DFT results

Compound; Symmetry; System; Functional; Work function Φ [eV]
MnCoZn2; I4/mmm; (100) surface, 5.5 Å film; SOGGA; 4.3